Computed values

intermetallic Ti6PtBi (Pm-3, cubic)
functional: r2SCAN meta-GGA
bulk modulus: 136 GPa

ScAl3C3 (scandium aluminum carbide) (P63/mmc, hexagonal)
functional: r2SCAN meta-GGA
bulk modulus: 177 GPa